{"formula": "K3U4O12", "sg": "Im-3m, No. 229", "xc": "DFT-r2SCAN", "volume [Å³ per atom]": 16.3}